- Y2C electride (space group R-3m): HSE06+D3 calculated electronic band gap 0.00 eV; vs experiment: band gap 0 eV (metallic, no gap)
- CrBaO$_{4}$ (space group No. 62): revPBE+D3 calculated E$_{g}$ (direct) 2.92 eV; vs experiment: band gap 2.63 eV